Compound  Symmetry  Case  Theory  Remark  Half-trace of the in-plane stress tensor (compression negative) [GPa]
phenacite-type Ge3N4  -  -1% (0001) biaxial strain  DFT (PBE)  -  -4.029
ScGaO3  R32  +2% biaxial strain in the (0001) plane, other dimensions held  DFT (PBE)  -  8.408
BaSrTi2O6  I4mm  +2.4% biaxial strain in the (001) plane, other dimensions held  DFT (r2SCAN)  -  8.955
Ag3AuI4  P3m1  -1.5% biaxial strain parallel to (0001), zero out-of-plane strain  GFN1-xTB (tight binding)  -  -0.350
Ge3Si  P3m1  +2.4% biaxial strain in the (0001) plane  rev-vdW-DF2  -  3.336
SnSi2CGe2  I-4m2  +1.6% (001) biaxial strain  DFT (r2SCAN)  -  2.336
Y3Sc4N7  C2/m  -3.6% biaxial strain in the (001) plane  DFT (PBE)  -  -16.52
Ag3CuIn8  C222  -1.5% (001) biaxial strain  DFT (r2SCAN)  -  -2.412
Cu3Se2Te  P3m1  +3% (0001) biaxial strain  DFT (PBEsol)  doubtful  3.755
Ge2SiN4  P2_1/m  -2.4% (010) biaxial strain  DFT (PBE)  -  -10.94
KCl  -  -3.6% biaxial strain parallel to (001), zero out-of-plane strain  DFT (PBE)  -  -2.035
Ba2TiSnO6  P4/mmm  -2.25% (110) biaxial strain  DFT (PBEsol)  -  -8.565
kappa-Al2O3  -  +2.4% (010) biaxial strain  DFT (r2SCAN)  -  9.185
ordered Sc0.8In0.2N  R-3m  -3% (0001) biaxial strain  DFT (PBE)  -  -15.09
CuZn2ScSe4  I-42m  -3% biaxial strain parallel to (001), zero out-of-plane strain  DFT (PBE)  doubtful  -4.166
wurtzite CdO  -  -1% (0001) biaxial strain  DFT (PBEsol)  -  -0.905
Ir2ZnB2  I4/mmm  -3.6% (001) biaxial strain  revPBE  -  -10.03
HfSi2O6  C222  -2.4% (100) biaxial strain  DFT (PBE)  -  -3.329
GeSi2N4  Cc  +2% biaxial strain in the (001) plane  DFT (PBEsol)  -  9.315
Ba2SrTi3O9  Cmmm  +2% biaxial strain parallel to (001), zero out-of-plane strain  DFT (r2SCAN)  -  7.737
GeSiN2O  P21  +2.25% biaxial strain in the (100) plane  DFT (PBE)  -  5.021
In5PAs2Sb2  Cm  -3.6% biaxial strain in the (010) plane  DFT (PBEsol)  -  -3.592
Ag5CuSn2  Pm  +3% biaxial strain in the (001) plane  DFT (PBE)  doubtful  3.374
ordered Mg0.5Cd0.5  P3m1  +4.5% biaxial strain parallel to (0001), zero out-of-plane strain  DFT (PBE)  -  3.000